First-principles data

Calculations on a phosphorus dopant on a selenium site (site 3 of 4) in ordered PtSe1.6Te0.4 (P-3m1, no. 164) (1/24 substitution) with BEEF-vdW yield a density of states within about 0.4 eV of the Fermi level of 0.303 states/eV per atom.
With DFT (r2SCAN), we obtain for neutral interstitial hydrogen in Fe8Al (I4/mmm, no. 139) (27-atom simulation cell) a density of states within about 0.4 eV of the Fermi level of 0.657 states/eV per atom, a spin polarisation near the Fermi level of -47.45 %, a net spin moment of the cell of 60.91 μB and a largest spin moment on one atom of 2.766 μB.
Calculations on a manganese dopant on a tantalum site in C14 TaCo2 (1/12 substitution) with DFT (r2SCAN) yield a density of states within about 0.4 eV of the Fermi level of 1.157 states/eV per atom, a spin polarisation near the Fermi level of -17.99 %, a net spin moment of the cell of 41.21 μB and a largest spin moment on one atom of 3.664 μB.
Calculations on Fe2CoGe (F-43m) with EV93 yield a density of states within about 0.4 eV of the Fermi level of 0.610 states/eV per atom, a spin polarisation near the Fermi level of -5.79 % and a largest spin moment on one atom of 2.700 μB.
With DFT (LDA), we obtain for a magnesium dopant on an indium site in LaNi2In (Pmma, no. 51) (1/8 substitution) a density of states within about 0.4 eV of the Fermi level of 0.692 states/eV per atom.
Calculations on a zirconium dopant on a hafnium site in HfTi4NbN6 (P4mm, no. 99) (1/4 substitution) with DFT-PBEsol yield a density of states within about 0.4 eV of the Fermi level of 0.413 states/eV per atom.
With OFR2, we obtain for a niobium dopant on a tantalum site in TaWS2Te2 (P-6m2, no. 187) (11.1% Nb doping) (remark: doubtful: the cells may differ in a second way, such as a distortion that only some of them made, so their differences needn't come from the stated change) a density of states within about 0.4 eV of the Fermi level of 0.608 states/eV per atom.
With mBEEF, we obtain for a tungsten dopant on a tantalum site (site 1 of 3) in Ta5Al3 (Cmmm, no. 65) (1/20 substitution) a density of states within about 0.4 eV of the Fermi level of 0.573 states/eV per atom.